## amorphous InGaZnO₄ quenched at 3 K/ps, H atom (neighbours Zn at 1.62 Å (which has 3 O), Zn at 1.69 Å (4 O); nearest O at 2.44 and 2.44 Å) at interstitial H (charge -1; as H on metal; nearest metals Zn at 1.6 Å, Zn at 1.7 Å, Ga at 2.7 Å, In at 2.9 Å and In at 3.3 Å)
HSE06 on r2SCAN geometries results
remark: such values missed their lab check, which had only other elements; a learned potential made the glass; usually not the lowest form at this charge
quadrupole coupling C_Q of ²H: 0.050 MHz
field-gradient asymmetry η: 0.88